At the G0W0 with spin-orbit coupling level, I2 Mg1 (space group P4_2/mnm, no. 136) shows a theoretical band gap of 4.10 eV. According to DFT (r2SCAN), a (100) slab of O6 W2 Y1 (space group Pmc2_1, no. 26) has a surface energy of 1.27 J/m2. According to r²SCAN+rVV10, Ca1 Cs2 Te2 (space group Cmc2_1, no. 36) has a shear modulus of 7 GPa and a Young's modulus of 18 GPa. According to DFT (r2SCAN), PtHfO4 (space group P2/m) has a lattice thermal conductivity in its best direction at 300 K by the Boltzmann equation in r2SCAN of 34.95 W/(m K) and a ratio of the lattice thermal conductivity to the linear expansion at 300 K in r2SCAN of 6.66 MW/m. At the DFT (r2SCAN) level, Hf2 In8 O15 (space group C2/c, no. 15) (wavelength: 633, thickness: 10) shows a redness a* of -3, a yellowness b* of -5, a chroma C* of 6, a share of sunlight that a flat surface absorbs of 76 %, a transmittance of daylight through a film 10 nm thick of 91 % and a width of the hyperbolic range of photon energy of 0.00 eV. At the r²SCAN+rVV10 level, a (211) slab of Al2 Bi1 Se4 (space group P4/nnc, no. 126) shows a surface energy of 0.48 J/m2. According to DFT (r2SCAN), Mg7 O24 Si8 (space group C2/m, no. 12) has an electronic permittivity of 2.52, a lowest optical vibration at Γ of 78 cm⁻¹ and a highest vibration at Γ, with the longitudinal shift of 1180 cm⁻¹. According to DFT-PBEsol, Ti1 W1 (space group Fd-3m, no. 227) has a shear modulus of 66 GPa and a Young's modulus of 179 GPa.